[scalar-relativistic r²SCAN] an isolated pair of neutral Ti and Pt atoms, lowest electronic state found, relative to the separate atoms (remark: not checked against measurements; r2SCAN's free Ti atom has a configuration that isn't the lowest in CCSD(T); lacks spin-orbit coupling, which matters here): interaction energy (1.6 Å apart) = 1.989 eV, interaction energy (1.8 Å apart) = -3.111 eV, interaction energy (2 Å apart) = -4.688 eV
[one-shot HSE06 on r²SCAN+rVV10 orbitals and geometries] freestanding (101)-oriented tetragonal Hf0.5Zr0.5O2 (P42/nmc) thin film with a thickness of 2 cation layers, indexed on a 3.6 × 3.6 × 5.2 Å cell, Hf and Zr in alternate planes, bare (remark: this method missed its lab check; the k-mesh can miss a band edge): ionisation energy (from the bulk band edge, face with the higher vacuum level) = 8.41 eV, ionisation energy (from the bulk band edge, face with the lower vacuum level) = 8.37 eV
[LAK on r²SCAN geometries] amorphous InGaZnO4 quenched at 270 K/ps, 24 Zn atoms, defect-free, quenched sample 4 (remark: such values missed their lab check; a learned potential made the glass): mean size of the quadrupole coupling C_Q of ⁶⁷Zn (over all) = 25.2 MHz, mean size of the quadrupole coupling C_Q of ⁶⁷Zn (over the 17 bonded to 4 O) = 24.8 MHz, mean size of the quadrupole coupling C_Q of ⁶⁷Zn (over the 5 bonded to 5 O) = 24.0 MHz
[transition-state theory on ωB97M-V//PBE0-D3(BJ)] gas-phase reaction InEt → InH + C2H4 (remark: not checked against measurements): log10 of the high-pressure rate constant in s⁻¹ (200 °C) = 0.9, log10 of the high-pressure rate constant in s⁻¹ (300 °C) = 3.0, log10 of the high-pressure rate constant in s⁻¹ (400 °C) = 4.5
[LAK on r²SCAN geometries] amorphous In2O3, In atom (bonded to 5 O at 2.05 to 2.32 Å), defect-free, quenched sample 2 (remark: such values missed their lab check, which had only other elements; a learned potential made the glass; the sign means little, as η is near 1): quadrupole coupling C_Q of ¹¹⁵In = 309 MHz
[ωB97X-D3(BJ)] gaseous GeH3(OtBu)⁻, doublet, anion of: (tert-butoxy)germane (remark: the ion is at best metastable): largest H-Ge-O angle = 163 degrees
[ωB97X-D3(BJ)] pre-reactive complex for gas-phase ligand exchange between Rh(CH2CHCH2)3 and AlH(CH3)2 to form RhH(CH2CHCH2)2 and Al(CH2CHCH2)(CH3)2, singlet: entropy at 298 K and 1 bar relative to the separated reactants = -199.3 J/(mol K), Rh-Al distance (additional bond between the two reactants) = 2.79 Å, Rh-Al Mayer bond order (additional bond between the two reactants) = 0.18, total Hirshfeld charge on the first reactant's atoms = 0.37 e
[LDA on r²SCAN+rVV10 geometries] (100)-cut slab of alpha-PbO2-type TiO2 (Pbcn) with 6 cationic layers and vacuum on both sides, indexed on a 4.5 × 5.5 × 4.9 Å cell, bare (remark: not checked against measurements): surface energy (mean of both faces) = 1.51 J/m2, magnitude of the difference between its faces' vacuum levels = 0.00 eV
[optB88-vdW//r²SCAN+rVV10] amorphous Al2O3 with 7.2×10¹⁴ OH/cm², reaction [C5H7O2]* + Mo(PhEt)2 → [C5H7O2]Mo(PhEt)* + PhEt (Mo(PhEt)2 = bis(ethylbenzene)molybdenum) at a full inhibitor layer of acetylacetone (enol) (bound by Hacac + OH* → C5H7O2* + H2O; 3.6 per nm²), less one molecule per cell,, 1.11 nm² cell (remark: not checked against measurements; a lower path may exist; from a constrained structure, not a true saddle; one patch of a glass that a learned potential made; the slab has a lower form): transition-state energy (relative to the separated reactants) = 1.85 eV
[PBEsol] Lu-Nb co-doped m-HfO2 (P21/c), 3.12 cat% Lu and 3.12 cat% Nb, stress-free, one quasi-random Hf30LuNbO64 cell (remark: not checked against measurements): shortest edge of the pseudocubic cell = 5.100 Å, middle edge of the pseudocubic cell = 5.177 Å, longest edge of the pseudocubic cell = 5.273 Å
[r²SCAN] AlN [#186], wurtzite structure, in tension along [0001], other stresses relaxed: distance between the Al-N neighbours that the load stretches most (at 12.5% tensile strain) = 2.095 Å, distance between the Al-N neighbours that the load stretches most (at 15% tensile strain) = 2.173 Å, distance between the Al-N neighbours that the load stretches most (at 15.8% tensile strain) = 2.200 Å, distance between the Al-N neighbours that the load stretches most (at 17.5% tensile strain) = 2.268 Å, distance between the Al-N neighbours that the load stretches most (at 20% tensile strain) = 2.396 Å
[r²SCAN on HSE06 geometries] diamond cubic Si, Cd_Si defect, charge +1, spin 3/2, about Td symmetry: net spin on all the Cd atoms = 0.31 electrons, net spin on all the Si atoms = 2.69 electrons
[r²SCAN] Cl at the Σ3(112)[1-10] symmetric tilt GB in fcc Rh, 1.41 solute atoms per nm² (remark: this method missed its lab check): segregation energy from its most stable site in bulk Rh (negative if bound) (most stable site) = -1.16 eV
[rev-vdW-DF2] substitutional B at the Pt site 4.0 Å below the Si-terminated PtSi(011) surface, axes b < a < c, B relaxes off the site (remark: this method missed its lab check on pure metals): substitution energy (B taken from gaseous BH3 minus 3/2 H2, Pt returned to solid Pt) = 1.41 eV
[harmonic transition-state theory on RPBE//rev-vdW-DF2] Al(CH3CH(CH2)CH3)2 + IrCl(CO)3 → Al(CH3CH(CH2)CH3)2Cl + Ir(CO)3 (all species adsorbed, IrAl(110), Al/Ir termination) (remark: only an estimate, as no saddle converged): log10 of the forward rate constant in s⁻¹ (200 °C, per site at unit coverages) = 13.0, log10 of the forward rate constant in s⁻¹ (300 °C, per site at unit coverages) = 13.1, log10 of the forward rate constant in s⁻¹ (400 °C, per site at unit coverages) = 13.1
[ωB97M-V//PBE0-D3(BJ)] gas-phase reaction BiMe2Cl → BiMe2 + Cl (remark: not checked against measurements): bond dissociation enthalpy at 298 K = 327.9 kJ/mol, Gibbs energy of reaction at 298 K and 1 bar = 290 kJ/mol, Gibbs energy of reaction at 500 K and 1 bar = 265 kJ/mol, Gibbs energy of reaction at 700 K and 1 bar = 239 kJ/mol